Simulation summary

PBEsol ΔSCF on HSE06 geometries predicts that a Hf atom (bonded to 4 O at 1.95 to 2.09 Å and 2 F at 2.11 to 2.24 Å; bonded to the added F; 0.6 Å into the amorphous HfO2 from the interface) at an O vacancy with added 2 F (charge 0; 0.8 Å into the amorphous HfO2 from the interface) in a stack of amorphous HfO₂/amorphous SiO₂ heterostructure (remark: atoms' shifts narrowly missed their lab check; one small model of the interface; includes a wider rearrangement of the stack; the frozen core made Hf's shifts 21% too large in test molecules) has a Hf 4f chemical shift relative to the same atom in the absence of the defect of 0.59 eV, an initial-state contribution to the Hf 4f core-level shift relative to the same atom without the defect of 0.51 eV and a final-state contribution to the Hf 4f core-level shift relative to the same atom without the defect of 0.08 eV.